DFT results

Within LDA, SnSiGe2O8 (P2/m, monoclinic) (applied [001]–[010] shear of +3.38%) is found to have a CBM effective mass of 0.28 m_0.

YBi2O4Cl (P4/mmm, tetragonal) was studied in LDA, where its CBM effective mass equals 0.26 m_0.